InAs, (110) thin film, t ≈ 11 Å, outermost As atoms replaced with N | PBE | WF 4.52 eV
AgAl (P-6m2), (11-20) surface, 5.8 Å film | revPBE+D3(BJ) | WF 3.91 eV
Nb2N3(10-10) surface (#164), 5.2 Å thick film | PBEsol | WF 3.85 eV
Hf2TiN3(10-10) surface (#164), 10.8 Å thick film | PBE | WF 3.99 eV